DFT results

compound; space group; method; result
triclinic Al2Ge5O13; P-1, triclinic; r2SCAN+rVV10; "ρ_calc 5.69 g/cm³; energy relative to competing phases 21 meV per atom; E_coh per atom 5.49 eV per atom"
trigonal Ti4Pt13Au3; P-3m1, trigonal; r2SCAN; "ρ_calc 17.84 g/cm³; energy relative to competing phases 47 meV per atom; E_coh per atom 5.82 eV per atom; total density of states (TDOS) at EF 0.20 per eV per atom"
Be3SiPS2Cl3; Pna21; r2SCAN+rVV10; "ρ_calc 2.33 g/cm³; E_coh per atom 4.20 eV per atom"
rhombohedral TlLaSc7In7F48; R3, rhombohedral; r2SCAN0; "ρ_calc 3.81 g/cm³; energy relative to competing phases 23 meV per atom"